DFT results

Crystal; Space group; Functional; Mean electron effective mass [m_e]
Ga5 N6 Sc1; Cm, monoclinic; PBE; 0.19